{"compound": "indium phosphide", "system": "Cl dopant on a P site (Cl_{P}), neutral, Cl relaxed off-center, resembling a vacancy-interstitial pair", "method": "r²SCAN", "Cl displacement from the ideal lattice site [angstrom]": 1.09}